Calculations on the gas-phase dissociative electron attachment e⁻ + IrOBr4 → IrBr4⁻ + O with CCSD(T)//ωB97X-D3(BJ) (remark: not checked against measurements; a large triples correction) yield a thermochemical threshold energy at 0 K of -1.27 eV.
Calculations on the gas-phase dissociative ionization e⁻ + Ta(NtBu)Br → Ta(NtBu) + Br⁺ + 2 e⁻ with ωB97M-V//ωB97X-D3(BJ) (remark: not checked against measurements; includes a large, rough spin-orbit shift; a ground state's spin is unsure; spin-contaminated) yield a thermochemical threshold energy at 0 K of 15.50 eV.